DFT results

Task: estimate the LAK on r²SCAN geometries result for an In atom (neighbours O at 2.08, 2.10, 2.11, 2.14 and 2.25 Å; nearest metal Ga at 2.98 Å; 4.78 Å from the defect) at an O vacancy holding two H (charge +1; as H2; the missing O was bonded to 4 Ga; nearest metals Ga at 1.9 Å, Ga at 2.2 Å, Ga at 2.3 Å, Ga at 2.3 Å and Ga at 3.3 Å) in amorphous indium-gallium oxide (1:2 In:Ga) (remark: not checked against measurements; a learned potential made the glass; the isotropic part lacks core polarization; this form is never the stable one in HSE06).
Answer: Fermi contact term for ¹¹⁵In 90.0 MHz, principal ¹¹⁵In hyperfine coupling constant of least magnitude 87.0 MHz, ¹¹⁵In A-tensor principal value (middle by absolute value) 87.0 MHz and largest-magnitude principal value of the ¹¹⁵In hyperfine tensor 95.0 MHz

Task: estimate the LAK on r²SCAN geometries result for an In atom (neighbours O at 2.10, 2.11 and 2.13 Å; nearest metal Zn at 3.08 Å; 2.24 Å from the defect) with the most spin in its sphere at an O vacancy holding one H (charge 0; as H on metal; the missing O was bonded to 1 In, 1 Ga and 2 Zn; nearest metals Ga at 1.9 Å, Zn at 2.0 Å, In at 2.2 Å, Zn at 2.7 Å and Ga at 3.5 Å) in amorphous InGaZnO₄ with a low mass density of 5.53 g cm⁻³ (remark: not checked against measurements; a learned potential made the glass; it may ionize in a larger cell; the isotropic part lacks core polarization; this form is never the stable one in HSE06).
Answer: Fermi contact term for ¹¹⁵In 6935 MHz, principal ¹¹⁵In hyperfine coupling constant of least magnitude 6843 MHz, ¹¹⁵In A-tensor principal value (middle by absolute value) 6846 MHz and largest-magnitude principal value of the ¹¹⁵In hyperfine tensor 7116 MHz